DFT results

monoclinic gallium sesquioxide, Ni at an interstitial site (Ni$_{\mathrm{i}}$), charge +2, 2 unpaired electrons; HSE06; Ni–O distance (6th nearest O atom) 2.28 Å; Ni–O stretching force constant for the 6th nearest O atom -0.7 eV/Å²; d(Ni–Ga) to the closest Ga atom 2.37 Å; bond-stretching force constant k between Ni and its nearest Ga neighbor 7.8 eV/Å²
monoclinic hafnium(IV) oxide, Ni substituting for Hf (Ni$_{\mathrm{Hf}}$), charge -2, 2 unpaired electrons; r2SCAN; Ni–O distance (7th nearest O atom) 2.69 Å; Ni–O stretching force constant for the 7th nearest O atom -0.7 eV/Å²